[rVV10] GaSF [R3m], sheet, 4 layers: cleavage energy E_cl = 1.1 J m-2
[HSE12] t-zirconia: calculated bandgap energy = 6.3 eV; vs measured: band gap = 5.8 eV (tetragonal)